Simulation summary

## amorphous InGaZnO4 of low density (5.53 g/cm³), O atom (bonded to 3 In and 1 Zn; 3.33 Å from the defect) at interstitial H (charge -1; as H on metal; nearest metals In at 1.8 Å, In at 2.0 Å, In at 3.3 Å, Zn at 3.4 Å and Ga at 3.4 Å)
r2SCAN results
remark: not checked against measurements; a learned potential made the glass; usually not the lowest form at this charge; without the cell's charged background, about 0.2 eV higher per unit of positive charge; with the core hole its sign may differ
initial-state ΔBE(O 1s) vs. the O mean in the defect-free film: 0.09 eV
O 1s BE shift (initial state only, same atom, defective minus pristine): -0.09 eV